First-principles data

DFT-r2SCAN predicts that ThSn2 (Cmcm) has a D_calc of 9.09 g cm⁻³, a decomposition energy (negative if stable) of -54 meV atom⁻¹, a crystal binding energy relative to isolated atoms of 4.74 eV atom⁻¹ and a DOS(EF) of 0.35 per eV per atom.
DFT-PBE predicts that Li2PbGeS4 (I-42m) has a D_calc of 4.10 g cm⁻³, a decomposition energy (negative if stable) of -8 meV atom⁻¹ and a crystal binding energy relative to isolated atoms of 3.59 eV atom⁻¹. Experimentally, Li2PbGeS4 (I-42m) has a density of 4.244 g/cm³ (tetragonal, 173 K, calculated from X-ray cell).